DFT results

With PBEsol, we obtain for a 2D sheet of SnPb<sub>3</sub>Se<sub>4</sub> a mixing energy relative to isostructural SnSe and PbSe sheets of 2.263 meV atom⁻¹.